DFT results

* Ti₃MoCo₂Si₂Ge (Ima2, #46): PBEsol density of states within about 0.4 eV of the Fermi level 0.576 states/eV per atom, energy relative to the Pm order 1.974 meV/atom
* Mg₄Zn₂STe₅ (P3m1, #156): HSE03+SOC density of states within about 0.4 eV of the Fermi level 0.101 states/eV per atom
* RuFeCoGa (P4₂/mmc, #131): v2-sregTM density of states within about 0.4 eV of the Fermi level 0.628 states/eV per atom, spin polarisation near the Fermi level 14.25 %, largest spin moment on one atom 2.775 μB
* TaAg₆Al₅ (Cmmm, #65), in the TaRu₆Al₅ lattice: PBEsol density of states within about 0.4 eV of the Fermi level 0.397 states/eV per atom